{"formula": "Ta5Co", "sg": "C2/m", "case": "(100) surface, 19.2 Å film", "xc": "HSE12s", "remark": "doubtful: the cells may be in different spin or electronic states, so their differences needn't come from the stated change", "electronic density of states near the Fermi level (within about 0.2 eV) [states/eV per atom]": 0.650}
{"formula": "La2IrPd", "sg": "P4/mmm", "case": "(110) surface, 7.6 Å film", "xc": "r2SCAN meta-GGA", "surface energy per unit area [J m-2]": 0.89}
{"formula": "Hg3 Se1 Te4 Zn2", "sg": "Imm2", "case": "neutral Hg vacancy (site 2 of 3), 30-atom cell", "xc": "HSE06 hybrid DFT", "remark": "doubtful: the run may have ended in a false, metastable or unconverged electronic or spin state", "calculated width of the largest electronic gap close to EF [eV]": 0.758, "calculated gap between the highest occupied and lowest unoccupied levels [eV]": 0.000}
{"formula": "Cd2 S2 Te1 Zn1", "sg": "P3m1", "case": "(112̄0) surface plane, 4.1 Å film", "xc": "HSE03+SOC", "E_vac − E_CBM [eV]": 3.32}
{"formula": "Ta3 W4", "sg": "I4/mmm", "case": "neutral Ta vacancy (14-fold site), 35-atom cell", "xc": "r2SCAN meta-GGA", "electronic density of states near the Fermi level (within about 0.4 eV) [states/eV per atom]": 0.627}
{"formula": "Hf3 Mn1 N1", "sg": "Cmcm", "case": "neutral Mn vacancy, 30-atom cell, from the pure elements", "xc": "MACE-MPA-0 (machine-learned potential)", "formation energy E_f [eV]": 1.10}
{"formula": "Mg2CdZn2O5", "sg": "Imm2", "case": "Mn substituting for Zn (site 1 of 2), 1 in 10", "xc": "HSE06 hybrid DFT", "a-axis length [angstrom]": 3.302, "b lattice parameter [angstrom]": 3.307, "lattice constant c [angstrom]": 23.31, "average of the 4 shortest interatomic distances from the doping site [angstrom]": 2.051, "change in average atomic volume [%]": 0.474}
{"formula": "Nb2 O8 Ti1 V1", "sg": "Imm2", "xc": "HSE06 hybrid DFT", "electronic density of states near the Fermi level (within about 0.4 eV) [states/eV per atom]": 0.146, "DOS spin polarization near EF [%]": 96.33, "maximum site-projected spin moment [μB]": 1.773}
{"formula": "Co3 Cr12 Ru1", "sg": "Fm3̄", "xc": "r2SCAN meta-GGA", "ΔHf [eV/atom]": 0.30}
{"formula": "D024 TiPd3", "sg": "P63/mmc", "case": "Li substituting for Pd (site 2 of 2), 1 in 36", "xc": "r2SCAN meta-GGA", "a-axis length [angstrom]": 5.504, "lattice constant c [angstrom]": 8.998, "average of the 12 shortest interatomic distances from the doping site [angstrom]": 2.742, "change in average atomic volume [%]": -0.175}
{"formula": "Ag1 Bi1 Sn1", "sg": "R3̄m", "case": "(101̄1) surface plane, 11.5 Å film", "xc": "PBEsol+D3(BJ)", "remark": "doubtful: it includes the strain energy of another functional's geometry", "surface energy per unit area [J m-2]": 0.80}
{"formula": "B1 Bi1 S4 Sr1", "sg": "C2/m", "case": "(001) surface plane, 14.6 Å film", "xc": "TASK", "ionization energy [eV]": 6.10}
{"formula": "Co1 Ge1 Pt1", "sg": "P3m1", "xc": "DFT (PBEsol)", "V/N [Å3/atom]": 13.4}
{"formula": "Al6 Mo1 Nb1", "sg": "C2/m", "case": "(010) surface plane, 9.7 Å film", "xc": "DFT (PBEsol)", "electron work function [eV]": 4.47}
{"formula": "Hf2Zr7", "sg": "P-62m", "case": "Nb substituting for Zr (11-fold site), 1 in 21", "xc": "HSE06 hybrid DFT", "remark": "doubtful: it includes the strain energy of another functional's geometry", "ΔE_sub [eV]": 0.51}
{"formula": "Sc2 Se3", "sg": "P2₁/m", "case": "(010) surface plane, 13.3 Å film", "xc": "DFT-LDA", "E_vac − E_CBM [eV]": 4.71}
{"formula": "Cu2 Ge1 O3", "sg": "Cc", "case": "(010) surface plane, 10.6 Å film", "xc": "MACE-MPA-0 (machine-learned potential)", "surface energy per unit area [J m-2]": 0.58}
{"formula": "Ba1 O8 P2 Th1", "sg": "C2/c", "case": "neutral O vacancy (site 1 of 4), 48-atom cell, from the pure elements", "xc": "DFT (PBEsol)", "formation energy E_f [eV]": 4.64}
{"formula": "Co5 Ni1 Pt6", "sg": "Immm", "xc": "DFT (PBEsol)", "electronic density of states near the Fermi level (within about 0.4 eV) [states/eV per atom]": 1.204, "DOS spin polarization near EF [%]": -49.18, "G_VRH [GPa]": 122.9, "Young's modulus (Voigt–Reuss–Hill average) [GPa]": 317.1, "maximum site-projected spin moment [μB]": 1.871, "VRH Poisson's ratio": 0.290}
{"formula": "Ga9 Mg2 Zn1", "sg": "P4/mmm", "case": "neutral H in an interstitial position, 24-atom cell, from the pure elements", "xc": "r2SCAN+SOC", "remark": "doubtful: it includes the strain energy of another functional's geometry", "formation energy E_f [eV]": 0.65}
{"formula": "Ca3 Y1", "sg": "P4/nmm", "case": "(110) surface plane, 8.0 Å film", "xc": "r2SCAN meta-GGA", "average nearest-neighbor distance [angstrom]": 3.658, "film thickness (nucleus to nucleus) [angstrom]": 5.577, "minimum atomic pair distance r_min [angstrom]": 3.267}
{"formula": "Ca1 Cu2 Zn3", "sg": "P6/mmm", "case": "Na on the Ca site, 1 in 6", "xc": "r2SCAN+SOC", "electronic density of states near the Fermi level (within about 0.4 eV) [states/eV per atom]": 0.414}
{"formula": "Ag1 Cl5 K4", "sg": "I4", "case": "(110) surface plane, 13.5 Å film", "xc": "r2SCAN+D3(BJ)", "E_vac − E_CBM [eV]": 1.14}
{"formula": "CsCl-type FeSi", "case": "Ge on the Fe site, 1 in 16", "xc": "MACE-MPA-0 (machine-learned potential)", "ΔE_sub [eV]": 4.46}
{"formula": "Hf1 Sc1 Te4", "sg": "P2/m", "case": "Nb on the Hf site, 1 in 4", "xc": "r2SCAN+D3(BJ)", "ΔE_sub [eV]": 1.34}
{"formula": "Pb3GeSe4", "sg": "Pm", "xc": "HISS+SOC", "calculated band-gap energy [eV]": 0.40}
{"formula": "C5 Hf6 N2 Ti1", "sg": "Cm", "case": "neutral Hf vacancy (site 6 of 6), 42-atom cell, from the pure elements", "xc": "optB88-vdW", "remark": "doubtful: it includes the strain energy of another functional's geometry", "formation energy E_f [eV]": 6.47}
{"formula": "NiAg2Cu4", "sg": "R3m", "xc": "MACE-MPA-0 (machine-learned potential)", "V/N [Å3/atom]": 13.8}
{"formula": "γ2-Cr₅Al₈", "xc": "PBEsol+DMFT", "max. long-lived d moment (PM state) [μB]": 1.023, "maximum short-time (τ = 0) d-shell moment [μB]": 2.250}
{"formula": "AlB2-type ZrB₂", "case": "(101̄1) surface plane, 8.6 Å film", "xc": "SevenNet-0 (machine-learned potential)", "surface energy per unit area [J m-2]": 2.25}
{"formula": "Nb2 Ni3 Si1", "sg": "R3̄m", "case": "neutral Si-on-Ni antisite defect, 24-atom cell, from the pure elements", "xc": "PET-OMat-S (machine-learned potential)", "formation energy E_f [eV]": -1.36}
{"formula": "Pt5 Rh6 Ta1", "sg": "Cmmm", "case": "(010) surface plane, 11.6 Å film", "xc": "HSE06 hybrid DFT", "electronic density of states near the Fermi level (within about 0.2 eV) [states/eV per atom]": 0.789}